Calculated properties

We ran DFT (LDA) on Hf4Si2AsS (P-6m2) and found that its electronic density of states near the Fermi level (within about 0.2 eV) is 0.334 states/eV per atom.
When ordered Sn0.25Ge0.75 (P3m1) is calculated with LAK, the electronic density of states near the Fermi level (within about 0.2 eV) is 0.141 states/eV per atom.
We ran EV93 on vanadium aluminum carbide (R-3m) and found that its electronic density of states near the Fermi level (within about 0.2 eV) is 0.877 states/eV per atom and its Fermi-surface average of vF is 2.391 10⁵ m/s.
We ran rVV10 on CoFe2LuC (P4/mmm) and found that its electronic density of states near the Fermi level (within about 0.2 eV) is 0.903 states/eV per atom and its DOS spin polarization near EF is -64.30 %.
When rhodium dioxide (R-3m) is calculated with rev-vdW-DF2, the electronic density of states near the Fermi level (within about 0.2 eV) is 0.955 states/eV per atom and the Fermi-surface average of vF is 2.024 10⁵ m/s.
We ran DFT (r2SCAN) on tetragonal CsO2 (I4/mmm) (+2.4% biaxial strain in the (001) plane) (remark: doubtful: the average over energy may be far from the value at the Fermi level itself, and can even change the other way) and found that its electronic density of states near the Fermi level (within about 0.2 eV) is 2.340 states/eV per atom.
We ran DFT (LDA) on ordered La2In0.5Ga0.5N (P-6m2) (keeping the Sc4InGaN2 lattice) and found that its electronic density of states near the Fermi level (within about 0.2 eV) is 0.737 states/eV per atom.
When NiPtFe4 (P6/mmm) (-1% biaxial strain parallel to (0001)) is calculated with DFT (PBEsol), the electronic density of states near the Fermi level (within about 0.2 eV) is 1.264 states/eV per atom, the DOS spin polarization near EF is 32.61 %, the largest atomic spin magnetic moment is 1.738 μ_B, the element-resolved orbital moment for the most magnetic element is 0.040 μ_B, the strain energy per atom is 3.694 meV/atom and the direction-averaged in-plane stress σip (positive for tension) is -5.042 GPa.
When TiSe (P63/mmc) is calculated with LDA+SOC, the electronic density of states near the Fermi level (within about 0.2 eV) is 0.581 states/eV per atom.
When In5Y3 (Cmmm) is calculated with DFT (LDA), the electronic density of states near the Fermi level (within about 0.2 eV) is 0.535 states/eV per atom.
When CrB-type ScSi (Cmcm) (at 8 GPa) is calculated with DFT (PBEsol), the electronic density of states near the Fermi level (within about 0.2 eV) is 0.499 states/eV per atom and the Fermi-surface average of vF is 4.423 10⁵ m/s.
We ran DFT (r2SCAN) on ZrNi5As (P4/mmm) and found that its electronic density of states near the Fermi level (within about 0.2 eV) is 0.476 states/eV per atom.